Formula & Space group & Theory & Remark & Result \\
\hline
tetragonal SnAl2MgSb4 & I-4 & DFT-r2SCAN & - & density 4.45 g/cm³; cohesive energy 3.03 eV/atom \\
trigonal Os2Re6HfScHo2 & P3m1 & DFT-r2SCAN & - & formation energy -0.4 eV per atom \\
AlNb4N5 & P63/mmc & DFT-r2SCAN & - & magnetic moment 0.0 μB per atom \\
rhombohedral CaMnB2O6 & R-3c & DFT-r2SCAN & - & largest atomic moment 2.54 μB; magnetisation 0.00 T; lead of parallel spins over the best other order -1 meV per magnetic atom \\
(11-1) triclinic AgBa24N8F23 surface & P1 & DFT-r2SCAN & may be polar & surface energy 0.3 J/m² \\
cubic RbAt & Pm-3m & G₀W₀@r2SCAN & - & calculated band gap by G0W0 4.73 eV \\
CsKPbSnBr2Cl4 & P-1 & r2SCAN+rVV10 & - & density 3.92 g/cm³; cohesive energy 3.26 eV/atom \\
monoclinic Zr5CTe3 & C2/m & DFT-r2SCAN & - & mean surface energy of the equilibrium shape 0.61 J/m²; share of the equilibrium shape on its main form of face 49 %; flatness of the equilibrium shape 1.47; elongation of the equilibrium shape 1.83; sphericity of the equilibrium shape 0.79; formation energy of a 5 nm particle -0.735 eV per atom \\